According to r2SCAN+rVV10, acetic acid adsorbed on amorphous Si2N2O with 1.7 NH2, 3.4 OH and 3.4 NH per nm² (coverage 0.85 per nm², intact) (remark: one small patch, and a learned potential made the glass; the surface is metastable, as it has a lower form) has a total Bader charge summed over the adsorbate atoms, net of nuclear charge of -0.05 e and a VL shift upon adsorption of -0.03 eV.

At the rev-vdW-DF2 level, atomic N adsorbed on Si-terminated CoSi2(111) precovered with 16.1 Si per nm² (1.12 nm² cell) (remark: the surface itself rearranges) shows a q_Bader(ads) of -2.30 e, a change in surface work function after adsorption of -0.03 eV and an upper end of the adsorbate's harmonic vibrational spectrum of 527 cm-1.

At the r2SCAN+rVV10 level, tBuCOOH adsorbed on α-cristobalite SiO2(101) with 4.9 single silanols per nm² (coverage 0.61 per nm², intact) shows a total Bader charge summed over the adsorbate atoms, net of nuclear charge of 0.02 e and a VL shift upon adsorption of -0.32 eV.

At the rev-vdW-DF2 level, N(CH3)2 adsorbed on the Mo(111) surface shows a q_Bader(ads) of -0.59 e, a Δφ on adsorption at 1.2 nm² per adsorbate of -0.41 eV and an upper end of the adsorbate's harmonic vibrational spectrum of 2917 cm-1.

At the r2SCAN+rVV10 level, IF5/hydroxylated α-Al2O3(0001), bridging OH density 15.3 nm⁻² (adsorbed as the whole molecule, 0.73 per square nanometre) shows a total Bader charge summed over the adsorbate atoms, net of nuclear charge of -0.16 e and a VL shift upon adsorption of 1.50 eV.

At the r2SCAN+rVV10 level, imidazole adsorbed on bare monoclinic WO3(001) (adsorbed as the whole molecule, 0.92 per square nanometre) shows a total Bader charge summed over the adsorbate atoms, net of nuclear charge of 0.15 e and a VL shift upon adsorption of -1.61 eV.

According to rev-vdW-DF2, CCHCH2CCCH2CH2CHO adsorbed on Ir(211) has a q_Bader(ads) of -1.01 e, a Δφ on adsorption at 1.09 nm² per adsorbate of -0.76 eV and an upper end of the adsorbate's harmonic vibrational spectrum of 3016 cm-1.

According to rev-vdW-DF2, Al(CH3)3I surface species on an Al3Ta(110) slab with aluminum termination has a q_Bader(ads) of -0.80 e, a Δφ on adsorption at 1.4 nm² per adsorbate of 0.57 eV and an upper end of the adsorbate's harmonic vibrational spectrum of 3026 cm-1.

At the rev-vdW-DF2 level, MoO(NH3)Cl(ads) on β-Mo2N(001) (Mo/N-term.) shows a q_Bader(ads) of -0.60 e, a Δφ on adsorption at 1.08 nm² per adsorbate of -1.01 eV and an upper end of the adsorbate's harmonic vibrational spectrum of 3465 cm-1.

According to rev-vdW-DF2, COOH adsorbed on CsCl-type RuSi(110) with Ru/Si termination has a q_Bader(ads) of -0.63 e, a Δφ on adsorption at 0.97 nm² per adsorbate of -0.04 eV and an upper end of the adsorbate's harmonic vibrational spectrum of 3588 cm-1.

According to r2SCAN+rVV10, NH2 on an amorphous InGaZnO4 film surface with [OH] = 6.9 nm⁻² (adsorbed as the whole molecule, 0.86 per square nanometre) (remark: one small patch, and a learned potential made the glass; the surface is metastable, as it has a lower form; a bond of the surface opens) has a total Bader charge summed over the adsorbate atoms, net of nuclear charge of 0.00 e, a VL shift upon adsorption of -0.53 eV and an absolute net spin population of the adsorbate from Hirshfeld analysis of 0.83 Bohr magnetons.

According to r2SCAN+rVV10, SiH3(NMe2) adsorbed on amorphous HfO2 with 6.7 F per nm² (coverage 0.84 per nm², intact) (remark: one small patch, and a learned potential made the glass; the surface is metastable, as it has a lower form) has a total Bader charge summed over the adsorbate atoms, net of nuclear charge of 0.08 e and a VL shift upon adsorption of -0.74 eV.